DFT results

We ran HSE06 on V_O with added F near the a-Al2O3/a-SiO2 interface (z = 1.7 Å into amorphous SiO2, with z = 0 at interface 1) (remark: one site in one model; shallow levels aren't counted; includes a wider rearrangement of the stack) and found that its stable charge state at the VBM of amorphous Al2O3 is 1 e and its most stable charge state when EF lies at the CBM of a-Al2O3 is -1 e.